Computed values

At the HSE06 level, Al–Si co-doped polar o-phase HfO2 (Pca2_1) with Al on 6.25% and Si on 3.12% of cation sites, compensated by vacancies on 1.56% of O sites (zero stress, one Hf29Al2SiO63 special quasirandom structure (SQS)) (remark: the polar phase is strongly distorted) shows a mean static permittivity (at fixed strain) of 25.4, a static permittivity along the long axis a (at fixed strain) of 18.5, a static permittivity along b (at fixed strain) of 25.7 and a static permittivity along the polar axis c (at fixed strain) of 32.1.

According to LDA, KTaO3 (perovskite) ((001) film at +2% biaxial strain, space group Amm2, pseudocubic axes a ≤ b, single domain at 0 K and fixed strain) (remark: the same calculation in r2SCAN+rVV10 missed its lab check; the cell is polar, so this may be a frozen ferroelectric's response; the soft mode is very sensitive to the pseudopotentials) has a mean static permittivity of 50.2, a static permittivity normal to the film of 46.2, a static permittivity along a of 52.2, a static permittivity along b of 52.2 and a static permittivity along c of 46.2.

According to r²SCAN+rVV10 with PBEsol's Born charges and ε∞, perovskite SrTiO3 with 4 Sr replaced by Ca in a supercell of 8 formula units (one quasi-random cell, (001) film at -2% biaxial strain, space group P42mc, pseudocubic axes a ≤ b, single domain at 0 K and fixed strain) (remark: this method missed its lab check; the perovskite cell's tilts and polarity may come from its cation order; a very soft mode makes the permittivity uncertain normal to the film; for one orientation of the dopants; the cell is polar, so this may be a frozen ferroelectric's response; omits the quantum motion that keeps real SrTiO3 non-polar) has a mean static permittivity of 55.4, a static permittivity normal to the film of 36.6, a static permittivity along a of 64.8, a static permittivity along b of 64.8 and a static permittivity along c of 36.6.

At the r²SCAN+rVV10 with PBEsol's Born charges and ε∞ level, Ruddlesden-Popper Sr4Ti3O10 ((001) film clamped to the lattice of SrRuO3, space group I4/mmm, the ideal Ruddlesden-Popper cell's axes a ≤ b, single domain at 0 K and fixed strain) (remark: this method missed its lab check; functionals disagree on whether it's polar) shows a mean static permittivity of 560, a static permittivity normal to the film of 36.1, a static permittivity along a of 820, a static permittivity along b of 820 and a static permittivity along c of 36.1.

According to PBEsol, polar Pca2₁ Hf0.5Zr0.5O2 containing Mg on 3.12% of cation sites together with compensating O-site vacancies on 1.56% of O sites ((001) film, equibiaxial strain +1%, one SQS realization, cell contents Zr16Hf15MgO63) (remark: not checked against measurements) has a mean static permittivity (at fixed strain) of 25.2, a static permittivity normal to the film (at fixed strain) of 26.1, a mean optical permittivity of 5.24, a static permittivity along the long axis a (at fixed strain) of 21.7, a static permittivity along b (at fixed strain) of 27.8 and a static permittivity along the polar axis c (at fixed strain) of 26.1.

According to r²SCAN+rVV10, t-ZrO2 (P42/nmc) (+3% biaxial strain relative to the polar phase's (011) plane, lowest-energy orientation for this phase) (remark: this method missed its lab check; the tetragonal cell is distorted, and is tetragonal only on average; linear only in small fields) has a mean static permittivity (at fixed strain) of 33.5, a static permittivity normal to the film (at fixed strain, with its fourfold axis in the film's plane) of 36.1, a lowest principal static permittivity (at fixed strain) of 18.2, a middle principal static permittivity (at fixed strain) of 36.1 and a highest principal static permittivity (at fixed strain) of 46.2.

At the r²SCAN+rVV10 with PBEsol's Born charges and ε∞ level, perovskite BaTiO3 with 1 Ba replaced by Ca in a supercell of 8 formula units (T = 0 K, single domain, constant-strain conditions, stress-free R3m geometry, pseudo-cubic c ≥ b ≥ a) (remark: this method missed its lab check; functionals disagree over twofold along one direction; functionals give different space groups; the cell is polar, so this may be a frozen ferroelectric's response) shows a mean static permittivity of 68.2, a static permittivity along a of 68.2, a static permittivity along b of 68.2 and a static permittivity along c of 68.2.

According to LDA, tetragonal P42/nmc ZrO2 with Be substituting 3.12% of the cation sites and charge-compensating vacancies on 1.56% of the O sites (εxx = εyy = -2% referred to the polar phase's (001) plane, this phase's own lowest-energy orientation, one SQS realization, Zr31BeO63) (remark: the same calculation in r2SCAN+rVV10 missed its lab check) has a mean static permittivity (at fixed strain) of 34.3, a static permittivity normal to the film (at fixed strain, with its fourfold axis in the film's plane) of 42.1, a lowest principal static permittivity (at fixed strain) of 21.7, a middle principal static permittivity (at fixed strain) of 38.2 and a highest principal static permittivity (at fixed strain) of 43.0.

According to HSE06, layer-doped Pca21 ZrO2 (Sr cation fraction 6.25%, adjacent cation planes parallel to the ab plane filled in succession, charge compensated by vacancies on 3.12% of the O sublattice) (Zr30Sr2O62 supercell, zero stress) has a mean static permittivity (at fixed strain) of 26.9, a static permittivity along the long axis a (at fixed strain) of 22.7, a static permittivity along b (at fixed strain) of 27.3 and a static permittivity along the polar axis c (at fixed strain) of 30.9.

According to r2SCAN, ferroelectric Pca21-phase ZrO2 with uncompensated V_O (3.12% of O sites) ((111) film, biaxial misfit strain 0%, Zr32O62 computational cell) (remark: not checked against measurements) has a mean static permittivity (at fixed strain) of 25.7, a static permittivity normal to the film (at fixed strain) of 25.9, a mean optical permittivity of 5.49, a static permittivity along the long axis a (at fixed strain) of 22.2, a static permittivity along b (at fixed strain) of 27.6 and a static permittivity along the polar axis c (at fixed strain) of 27.3.

According to r²SCAN+rVV10 with PBEsol's Born charges and ε∞, perovskite SrHfO3 with 2 Sr replaced by Ca in a supercell of 8 formula units (single-domain crystal at 0 K modeled by one zero-stress SQS, strain held fixed, space group P21/m, pseudocubic lattice constants a ≤ b ≤ c) (remark: this method missed its lab check) has a mean static permittivity of 27.7, a static permittivity along a of 28.2, a static permittivity along b of 30.0 and a static permittivity along c of 24.8.

According to PBEsol, ferroelectric Pca21-phase ZrO2 with uncompensated V_O (1.56% of O sites) ((111) film, biaxial misfit strain 0%, Zr32O63 computational cell) (remark: not checked against measurements) has a mean static permittivity (at fixed strain) of 26.3, a static permittivity normal to the film (at fixed strain) of 26.5, a mean optical permittivity of 5.79, a static permittivity along the long axis a (at fixed strain) of 22.8, a static permittivity along b (at fixed strain) of 28.7 and a static permittivity along the polar axis c (at fixed strain) of 27.4.